With B2GP-PLYP-D3(BJ)//ωB97X-D3(BJ), we obtain for the gas-phase ion-pair formation e⁻ + HfF4(NCMe) → HfF4⁻ + MeCN⁺ + e⁻ (NCMe: acetonitrile) (remark: not checked against measurements) an Eth (thermochemical, 0 K) of 12.53 eV.

With DLPNO-CCSD(T)/CBS//B3LYP-D4 plus ωB97M-V/SMD solvation, we obtain for the Si-N bond-breaking reaction in wet etching of silicon nitride by aqueous HF plus H3O⁺ (cluster model SiF3-NHSiH3) (explicit solvation by 3 extra waters, 1 molar etchant in preassociated form, associative channel) (remark: this method missed its lab check; a structure keeps a stray imaginary mode) a relative Gibbs energy of the post-reaction complex (25 °C, separated reactants as zero) of -71.6 kJ/mol.

Calculations on gaseous LaEt3 with PBE0-D3(BJ) yield a distance from the central La to the ligand C atom of 2.468 Å, an IAO charge on the central La of 1.04 e and a q(La) of the central atom from Bader analysis of 1.80 e.

With LAK on r²SCAN geometries, we obtain for a Zn atom (bonded to 4 O; 2.25 Å from the defect) at an O vacancy (charge +2; the missing O was bonded to 4 Zn; nearest metals Zn at 1.9 Å, Zn at 2.3 Å, Zn at 2.3 Å, Zn at 2.6 Å and Zn at 3.1 Å) in amorphous In-Zn oxide (In:Zn = 1:5) (remark: such values missed their lab check; a learned potential made the glass) an electric quadrupole interaction constant C_Q(⁶⁷Zn) of 30.0 MHz.

With HSE06 on r²SCAN+rVV10 geometries, we obtain for a free-standing ZrO2 slab (parent phase: monoclinic P21/c, orientation: (110), cation layers: 8) (pristine surface) (remark: not checked against measurements; the k-mesh can miss a band edge) a bulk-referenced electron affinity (average of the two surfaces) of 1.52 eV.

With rev-vdW-DF2, we obtain for substitutional Ir on the Pt site in freestanding 1T-PtSe2 monolayer (remark: not checked against measurements) a formation energy when neutral (from fcc Ir and fcc Pt) of 0.89 eV.

Calculations on CH2C(a) → CHC(a) + H(a) on NiAl(110)-Al/Ni with optB88-vdW//rev-vdW-DF2 (remark: not checked against measurements) yield an energy of reaction with all species adsorbed separately of 0.21 eV.

With ωB97M-V//r²SCAN+rVV10, we obtain for GaCl3 adsorbed on amorphous SiO2 with 4.1 OH/nm² (surface cell area 1.45 nm²) (remark: not checked against measurements; one patch of a glass that a learned potential made; the slab has a lower form) a molecular ΔE_ads (negative for binding) of -1.32 eV.

With r²SCAN+rVV10, we obtain for polar orthorhombic (Pca21) ZrO2 with In on 12.5% of the cation sites and compensating vacancies on 3.12% of the O sites (stress-free, one quasi-random Zr28In4O62 cell, uniform polarization reversal with the polar and spacer layers swapping roles) a volume per cation site at the transition state of 34.20 Å3 and a calculated band gap (at the transition state) of 4.1 eV.

Calculations on the reaction Ti(NH2)Cl* → Ti(NH)Cl* + H* on N/Ti-terminated TiN(100) with r²SCAN+rVV10//rev-vdW-DF2 (remark: this method puts whole depositions too far uphill) yield an energy of reaction with all species adsorbed separately of 0.57 eV.

With r²SCAN+rVV10, we obtain for the etch reaction Cu(s) + Hhfac(g) → Cu(hfac)(g) + 0.5 H2(g) of elemental Cu in bulk form (Fm-3m) an overall reaction energy per atom removed of 2.32 eV.

With ωB97M-V//PBE0-D3(BJ), we obtain for gaseous Cr(CO)5 a spin multiplicity of the ground state of 1.